Simulation summary

formula  space group  theory  result
LuEr7Na24Br48  #2  r²SCAN+rVV10  E_form -1.9 eV per atom
Tb(SO3)F  P21/m  r2SCAN  average volume per atom 16 Å³ per atom
AuPd2Hf2  #63  r2SCAN  E_form -0.7 eV per atom
(110)-oriented W4Nb5 surface  #139  r2SCAN  WF 4.6 eV